Simulation summary

aluminum gallium vanadium oxide (AlGaV2O8) in P-1 by DFT (r2SCAN) => density 4.771 g/cm^3, mean nearest-neighbor separation 1.798 Å, lattice parameter a 4.407 Å, b-axis length 5.423 Å, c 9.528 Å, average nearest-neighbor distance at the 6-coordinate Al site 1.914 Å
V2NbGe2 in P4/mbm by DFT (r2SCAN) => density 7.587 g/cm^3, mean nearest-neighbor separation 2.540 Å, lattice parameter a 6.728 Å, c 3.288 Å, average nearest-neighbor distance at the 6-coordinate V site 2.580 Å